Calculated properties

formula, symmetry, functional, elastic Debye temperature θ_D [K]
TaNb2Mo8, C2/m, DFT (PBEsol), 424.6